| crystal | space group | case | theory | remark | result | expt. |
|---|---|---|---|---|---|---|
| CoAgCuPd | P3m1 | +2.4% biaxial strain in the (0001) plane | GGA-PBEsol | - | net moment 0.51 μB per atom | - |
| HfTiO4 | P-4m2 | - | HSE06 hybrid DFT | - | theoretical band gap 3.94 eV | HfTiO4 (orthorhombic, Pbcn): optical gap = 3.42 eV (nanostructure, nanocrystalline sputtered film, allowed indirect transition, optical transmission) |
| NbReS4 | - | free-standing 2D crystal | HSE06 hybrid DFT | doubtful | electron affinity 4.28 eV | - |
| monoclinic GaAl2N3 | Cm | (001) plane strained biaxially by +0.5% | GGA-PBE | - | longest distance from Al to its first shell of neighbours 1.929 Å; strain normal to the (001) plane -0.340 % | - |